Computed values

compound	method	remark	reaction energy at infinite separation of the adsorbed species [eV]
the reaction H2O2* → OOH* + H* on Rh(111)	optB88-vdW//rev-vdW-DF2	not checked against measurements; a bond is so stretched that an adsorbate may be little more than its pieces	-0.24